First-principles data

hybrid DFT (HSE06) predicts that BiGaF₆ (space group R3̄, #148) ((112̄0)-plane biaxial strain: +1%) has a calculated direct band gap of 6.692 eV, a strain energy E_s of 0.424 meV/atom and an average in-plane stress (tensile positive) of 0.439 GPa.

OFR2 gives Y₂Ir₂Zn (space group Immm, #71) a calculated band gap of 0.00 eV.

DFT (PBEsol) predicts that In₆GaP₂As₅ (space group R3m, #160) has a lowest optical-branch frequency at the BZ center (negative for an imaginary mode) of 25.87 1/cm, a directionally averaged lattice thermal conductivity κ_L at 300 K of 13.86 W m-1 K-1, an in-plane (⊥ c) lattice thermal conductivity at 300 K of 14.54 W m-1 K-1, a phonon thermal conductivity along the c-axis at 300 K of 12.49 W m-1 K-1 and an isotropic average of the lattice thermal conductivity tensor at 300 K in the absence of isotopic disorder of 13.89 W m-1 K-1.

optB88-vdW predicts that BeZnS₂ (space group Pmc2₁, #26) (remark: doubtful) has a CBM effective mass of 0.27 m_0.

DFT (r2SCAN) predicts that Rb₄AuHCl₂ (space group P2/m, #10) (remark: without LO-TO splitting) has a top zone-centre optical mode of 434 1/cm.

DFT (r2SCAN) predicts that Ac4N2TeSeI2 (space group Cm) has an average high-frequency dielectric constant of 5.599 and a polarization-averaged long-wavelength refractive index of 2.366.

rMGGAC gives Rb₂AcYSe₄ (space group P2/m, #10) a calculated direct band gap of 2.942 eV.

DFT (PBEsol) predicts that Ba₂CdIn (space group Fm3̄m, #225) has an atomic volume of 36.0 Å³/atom.

DFT-LDA predicts that ScCoFeGe₂ (space group I4̄m2, #119) ((001)-plane biaxial strain: -1.5%) has a density of electronic states g(E) within roughly 0.2 eV on either side of the Fermi level of 0.719 states/eV per atom, a strain energy E_s of 5.225 meV/atom and an average in-plane stress (tensile positive) of -3.422 GPa.

hybrid DFT (HSE06) gives KRbAl₂O₄ (space group I4̄, #82) (remark: doubtful: it includes the strain energy of another functional's geometry) an energy relative to the composition-weighted average of RbAlO₂ and KAlO₂ in their I4̄2d forms of 4.877 meV/atom.

hybrid DFT (HSE06) predicts that Ca₃LaFe₄C₄ (space group I4mm, #107) has a density of electronic states g(E) within roughly 0.4 eV on either side of the Fermi level of 0.351 states/eV per atom.

PET-OMat-S+D3(BJ) (machine-learned potential) predicts that Zr₃SSe₅ (space group P3m1, #156) has an atomic volume of 23.9 Å³/atom.

DFT (r2SCAN) predicts that Na3VO4 (space group P-43m) has an atomic volume of 14.6 Å³/atom.

SOGGA11 predicts that BaSiN2 (space group I-42d) (+2.4% biaxial strain in the (110) plane, other dimensions held) has a lowest optical-branch frequency at the BZ center (negative for an imaginary mode) of 63.00 1/cm, an average high-frequency dielectric constant of 5.948 and a polarization-averaged long-wavelength refractive index of 2.439.

PET-OMAD-S (machine-learned potential) gives Co3Al2Ga (space group P-3m1) a bulk modulus B_0 of 181 GPa.

SCAN predicts that NbTa₂ (space group Fd3̄m, #227) has an enthalpy of formation of 0.12 eV atom⁻¹.